Computed values

compound	symmetry	case	functional	V/N [Å3/atom]
Zn₅NiO₆	P3m1, No. 156	-1% biaxial strain in the (0001) plane	CHGNet 0.3.0 (machine-learned potential)	12